With r²SCAN, we obtain for the (100) surface plane of Ag₄Au₅ in I4/mmm, no. 139 (film thickness 17.3 Å) a calculated E_gap of 0.00 eV.
Calculations on NSc₄Si₂ in I4/mmm, no. 139 with PBEsol yield a calculated E_gap of 0.00 eV.
With HSE06, we obtain for the (10-10) surface of CaAg2In in P63/mmc (8.2 Å film) a calculated E_gap of 0.00 eV.
With HSE06, we obtain for the (112̄0) surface plane of GeLaNi in P6₃/mmc, no. 194 (film thickness 6.2 Å) a calculated E_gap of 0.00 eV.
With HSE06, we obtain for NdOBr in P4/nmm a calculated E_gap of 4.24 eV.
Calculations on PdSnS4 in P2/m with HSE12s yield a calculated E_gap of 1.12 eV.
Calculations on the (100) surface plane of BCo₂Ni in I4̄, no. 82 (film thickness 8.4 Å) with HSE06 yield a calculated E_gap of 0.00 eV.
Calculations on the (0001) surface plane of Co₂Ni₂Ru₃ in R3̄m, no. 166 (film thickness 14.3 Å) with BEEF-vdW yield a calculated E_gap of 0.00 eV.
Calculations on the (110) surface plane of Ba₄InMg in P4/mmm, no. 123 (film thickness 6.0 Å) with r2SCAN+SOC yield a calculated E_gap of 0.00 eV.
With HISS, we obtain for GaOSc₃ in Cmcm, no. 63 a calculated E_gap of 0.00 eV.
With LDA, we obtain for HfRh₁₂Sc₂Zr in I4/mmm, no. 139 a calculated E_gap of 0.00 eV.
With PBEsol, we obtain for ScTiNi4Al2 in Amm2 a calculated E_gap of 0.00 eV.